[MACE-MPA-0 (machine-learned potential)] Ba2 Hf1 O6 Pb1 (P4/mmm): shear modulus (Hill average) = 71.14 GPa, Young's modulus (Hill average) = 179.8 GPa, Poisson's ratio (Hill average) = 0.264, longitudinal speed of sound in a polycrystal = 5.248 km/s, transverse speed of sound in a polycrystal = 2.972 km/s, elastic Debye temperature = 393.9 K
[PET-OMAD-S (machine-learned potential)] Al1 As1 B2 P2 (I-4m2): shear modulus (Hill average) = 72.51 GPa, Young's modulus (Hill average) = 181.2 GPa, elastic constant C11 = 222.7 GPa, elastic constant C12 = 44.49 GPa, elastic constant C13 = 81.83 GPa, elastic constant C33 = 230.7 GPa
[PET-OMat-S (machine-learned potential)] Ag1 In1 Ni1 Pd1 (P3m1): shear modulus (Hill average) = 25.99 GPa, Young's modulus (Hill average) = 71.92 GPa, elastic constant C11 = 112.5 GPa, elastic constant C12 = 85.18 GPa, elastic constant C13 = 93.80 GPa, elastic constant C33 = 192.7 GPa
[PET-MAD-S 1.6 (machine-learned potential)] SnTe (tin telluride) (Fm-3m), cell parameters taken from GeTe: shear modulus (Hill average) = 28.81 GPa, Young's modulus (Hill average) = 79.05 GPa, elastic constant C11 = 253.5 GPa, elastic constant C12 = 27.57 GPa, elastic constant C44 = 5.62 GPa, Poisson's ratio (Hill average) = 0.372